Simulation summary

YSc15Ta16O64 [C2] | r²SCAN | magnetic moment 0.00 μB per atom
Pb7Ni8FeI8O48 [P1] | r²SCAN (remark: the magnetic order is undecided) | magnetic moment 0.00 μB per atom
Al₂Si₂O₇ [#15] | r2SCAN0 | magnetic moment 0.00 μB per atom
CdGeBi₂ [#122] | r2SCAN+rVV10 | magnetic moment 0.00 μB per atom